Within HSE, an O-site vacancy (V_O) in HfO₂ (Pca2₁, No. 29) (on the O site with 4 Hf neighbours at a mean 2.18 Å, net spin 1 μB at charge -1 and 0 μB at charge -2) (remark: such values missed their lab check) is found to have a relaxation energy in charge state -1, from the equilibrium geometry of charge state -2 of 0.80 eV, a S (q = -1, from the q = -2 geometry) of 24, a ħω_eff, charge state q = -1, along the -1/-2 configuration coordinate of 25 meV, a relaxation energy in charge state -2, from the equilibrium geometry of charge state -1 of 0.72 eV, a S (q = -2, from the q = -1 geometry) of 21 and a ħω_eff, charge state q = -2, along the -1/-2 configuration coordinate of 25 meV. Within HISS, a Cu interstitial defect (Cuᵢ) in alpha-quartz SiO₂ (P3₂21, No. 154) (net spin 1 μB at charge 0 and 0 μB at charge -1, in a metastable form at charge 0) (remark: one charge is never the lowest (negative U); such values missed their lab check) is found to have a relaxation energy in charge state 0, from the equilibrium geometry of charge state -1 of 1.21 eV, a S (q = 0, from the q = -1 geometry) of 39, a ħω_eff, charge state q = 0, along the 0/-1 configuration coordinate of 24 meV, a relaxation energy in charge state -1, from the equilibrium geometry of charge state 0 of 1.32 eV, a S (q = -1, from the q = 0 geometry) of 46 and a ħω_eff, charge state q = -1, along the 0/-1 configuration coordinate of 23 meV. Within r²SCAN, Nb on Si's site in β-Si3N4 (P63/m) (net spin 1 μB at charge -2 and 0 μB at charge -3) (remark: one charge is never the lowest (negative U); one charge would lose its carrier to a band; such values missed their lab check) is found to have a relaxation energy in charge state -2, from the equilibrium geometry of charge state -3 of 1.84 eV and a relaxation energy in charge state -3, from the equilibrium geometry of charge state -2 of 0.94 eV. A substitutional Mg atom (Mg_Si) in Si (net spin 1 μB at charge -1 and 0 μB at charge -2) was studied in HSE (remark: such values missed their lab check), where its relaxation energy in charge state -1, from the equilibrium geometry of charge state -2 equals 0.15 eV, its S (q = -1, from the q = -2 geometry) equals 5.8, its ħω_eff, charge state q = -1, along the -1/-2 configuration coordinate equals 26 meV, its relaxation energy in charge state -2, from the equilibrium geometry of charge state -1 equals 0.16 eV, its S (q = -2, from the q = -1 geometry) equals 5.6 and its ħω_eff, charge state q = -2, along the -1/-2 configuration coordinate equals 29 meV.